First-principles data

At the optB88-vdW//rev-vdW-DF2 level, the reaction Cu(iPr-amd)* + H* → Cu* + HiPr-amd* on Al/Cu-terminated η2-CuAl(001) (axes b < c < a) (HiPr-amd: N,N'-diisopropylacetamidine, iPr-amd: N,N'-diisopropylacetamidinate) (remark: this method puts whole depositions too far uphill) shows a surface reaction energy ΔE, each adsorbate in its own cell of 0.17 eV.

At the RPBE//r²SCAN+rVV10 level, the reaction O-H* + O-Co(iPr-amd)* → (O)2Co* + HiPr-amd (later ligand exchange; following O-H* + Co(iPr-amd)2 → O-Co(iPr-amd)* + HiPr-amd; the grafted Co is bonded to one O of the surface; iPr-amd = N,N'-diisopropylacetamidinato) on a-SiO2 surface, OH coverage 4.1 nm⁻² (1.45 nm² surface cell) (remark: not checked against measurements; its electronic state is in doubt; may be largely strain; one patch of a glass that a learned potential made; the initial surface has a lower form; the reference surface isn't in its lowest form) shows an overall reaction energy, products separated of -0.74 eV and an energy of reaction to the adsorbed products (desorption not included) of -1.56 eV.